Computed values

compound  symmetry  system  method  remark  result
BaV$_{2}$CoO$_{8}$  No. 147  -  DFT (PBEsol)  doubtful  formation energy -2.19 eV/atom
Rb2VCl5Br  I4mm  Cr substituting for V, 1 in 4  r2SCAN meta-GGA  doubtful: the run may have ended in a false, metastable or unconverged electronic or spin state  density of states within about 0.4 eV of the Fermi level 0.352 states/eV per atom; spin polarisation near the Fermi level 80.38 %; largest spin moment on one atom 2.730 μB
ScSbSe$_{3}$  No. 11  -  vdW-DF-C09  -  theoretical smallest direct gap 0.920 eV
SiC  -  substitutional phosphorus on the silicon site in a sheet, 2.78% P-doped  HISS  -  electron affinity 2.25 eV